Calculated properties

CuTcO4 (I4_1/a) / r²SCAN / rigidity modulus 19 GPa / Young's modulus 48 GPa
Pd7B4 (C2/c) / r²SCAN / mass density 9.60 g cm⁻³ / energy relative to the most stable decomposition products 44 meV atom⁻¹ / energy of cohesion 5.07 eV/atom / density of states at the Fermi level 0.19 per eV per atom